First-principles data

C20H18Cr (space group P21/c, #14) by r²SCAN+rVV10 => electron mass parallel to the b-axis 21 m_e
Nb3OBr7 (space group P3m1, #156) by r²SCAN+rVV10 => mn* parallel to the (001) plane 9.9 m_e, electron effective mass along c 2.9 m_e
BaO3 (space group Aea2, #41) by r2SCAN => electron mass parallel to the b-axis 1.2 m_e, electron effective mass along c 1.2 m_e, electron effective mass along a 2.0 m_e
VO2 (space group Pca21, #29) by r²SCAN+U => electron mass parallel to the b-axis 1.4 m_e, electron effective mass along a 1.8 m_e, electron effective mass along c 3.5 m_e
Na2LiAsSe4 (space group I-4, #82) by r²SCAN+rVV10 => mn* parallel to the (001) plane 0.79 m_e, electron effective mass along c 0.61 m_e
ScPuI6 (space group C2/m) by r²SCAN+rVV10 => electron m* at 6° relative to the c axis 23 m_e
CaSnO3 (space group P21/c, #14) by r2SCAN => electron mass parallel to the b-axis 0.34 m_e, electron effective mass me* at 14° to [101] 0.39 m_e, electron effective mass me* at 21° to [10−1] 0.43 m_e
Rb3LaSc2Se6 (space group C2/m) by r²SCAN+rVV10 => electron mass parallel to the b-axis 0.66 m_e, CB effective mass me* at 4° from the a* direction 0.72 m_e, electron m* at 4° relative to the c axis 1.0 m_e